DFT results

* bare NiSi(010), in the setting Pnma, whose b is the shortest axis, surface Ni atom (bonded to 6 Si, and to Ti of the adsorbate; 1.3 Å below the adsorbate-free surface's top heavy atom; one of 2 alike) beside reacted TiI4 (split into I2Ti (on Ni and Si), I (on Si) and I (on Ni)), coverage 0.89 per nm²: RPBE ΔSCF on r²SCAN+rVV10 geometries (remark: its lab check passed, but had no case like this; the thin slab distorts; the surface is metastable, as it has a lower form; its calibration, in a metal, may not carry over; other products may be lower) Ni 2p3/2 binding energy (referenced to the Fermi level, calibrated to one measured line) 853.17 eV
* adsorbate-free W(110), Ni atom (in C3NiO3; bonded to 3 C, and to 3 W of the surface) of the adsorbed product of the step Ni(CO)4 → Ni(CO)3* + CO*, adsorbate coverage of 0.88 per nm²: r²SCAN ΔSCF on r²SCAN+rVV10 geometries (remark: its lab check passed, but had no case like this; its calibration, in a metal, may not carry over; the product may have lower forms; less sure for a transition metal in a compound) Ni 2p3/2 binding energy (referenced to the Fermi level, calibrated to one measured line) 853.47 eV